DFT results

Compound  Space group  Case  measured  Theory  Remark  Result
InPaO4  C2/c, No. 15  -  -  DD-r2SCANH with spin-orbit coupling  -  theoretical bandgap energy 5.09 eV
Zn2Ga2O5  C2/m, No. 12  -  -  DFT-r2SCAN  -  total magnetic moment per atom 0.00 μB/atom
ThPH  P63/mmc, No. 194  -  -  DFT (LDA)  -  mass density 8.79 g/cm^3; energy above the lowest-energy combination of other phases -153 meV per atom
NiZnP2  Cmcm, No. 63  (021) facet, spin polarization neglected  -  DFT-r2SCAN  -  surface formation energy 0.63 J/m²
Cs2ScInSn3  Pnma, No. 62  (101) facet  -  DFT-r2SCAN  -  VBM depth below vacuum 2.67 eV
HfFeCoH3  C2  -  -  DFT-PBEsol  -  ΔH_f -0.25 eV atom⁻¹
NiRh7S12  P1, No. 1  -  -  DFT-r2SCAN  the magnetic order is undecided  maximum on-site magnetic moment 0.82 Bohr magnetons; μ_0M_s 0.04 T; modulus of the electron spin polarization P(E_F) 93 %; energy gain of the FM state over the most stable alternative spin configuration 3 meV per magnetic atom
CoSn2O2F3  P21/c, No. 14  -  -  r2SCAN+U+rVV10  -  atomic volume 14.6 Å^3/atom
Ag2HgSnTe4  I-42m, No. 121  -  -  r2SCAN+rVV10  -  elastic shear modulus 13 GPa; E 34 GPa
NaCa6Mn7Te14  P-3, No. 147  -  -  DFT-r2SCAN  -  atomic volume 28.3 Å^3/atom
AlB2-type CrB2  -  -  formation enthalpy -130 kJ/mol (298 K)  DFT-PBEsol  -  ΔH_f -0.38 eV atom⁻¹
CsK2NaGe2Si2  Pnma, No. 62  -  -  DFT-r2SCAN  -  atomic volume 33.0 Å^3/atom
LiInAlSi2N5  P21, No. 4  -  -  DFT-HSE06  -  atomic volume 10.7 Å^3/atom
TiCu5  F-43m  -  -  DFT-r2SCAN  -  elastic shear modulus 68 GPa; E 179 GPa
TiV3N4  Cmmm, No. 65  -  -  DFT-r2SCAN  -  maximum on-site magnetic moment 1.34 Bohr magnetons; μ_0M_s 0.00 T; modulus of the electron spin polarization P(E_F) 0.00 %
PbTi13N13  P4/nmm, No. 129  (001) facet  -  DFT-r2SCAN  -  surface formation energy 0.35 J/m²
BaCaPd2O5  Cmcm  -  -  DFT-r2SCAN  -  atomic volume 14.3 Å^3/atom
Al2VSi2O8  P-3, No. 147  -  -  r2SCAN+U  -  bulk modulus B 133 GPa
La2Th3  R-3m, No. 166  -  -  r2SCAN+rVV10  -  atomic volume 32.9 Å^3/atom
Ru4GeAs3  R3  -  -  DFT-r2SCAN  -  elastic shear modulus 30 GPa; E 83 GPa
Ba3Sb2P4  P-1, No. 2  -  -  DFT-r2SCAN  -  ΔH_f -0.88 eV atom⁻¹
Ca5GeP2  P21/c, No. 14  -  -  DFT-r2SCAN  -  atomic volume 26.2 Å^3/atom
Mn2FeMoO6  P1, No. 1  -  -  r2SCAN+U  -  atomic volume 11.2 Å^3/atom
AuRuF7  P21/m, No. 11  -  -  r2SCAN+rVV10  the magnetic order is undecided  total magnetic moment per atom 0.00 μB/atom